| Formula | System | Method | Remark | Result |
|---|---|---|---|---|
| Hf solute at the fcc Rh Σ5 (001) twist grain boundary | one solute atom per 0.72 nm² | DFT (r2SCAN) | this method missed its lab check | solute segregation energy to the lowest-energy site from a substitutional site in bulk Rh (negative if bound) -0.43 eV |
| ligand substitution [Zn(H2O)6]²⁺ + C10H8N2 ⇄ [Zn(C10H8N2)(H2O)4]²⁺ + 2 H2O in aqueous medium | ligand, in any protonation state: 2,2′-bipyridine | r²SCAN-D4/SMD//B3LYP-D4 with no outer waters | the same calculation in ωB97M-V/SMD missed its lab check; the method's mean absolute error on like measurements is 10.1 log units | log10 of the stability constant at 25 °C 9.9 |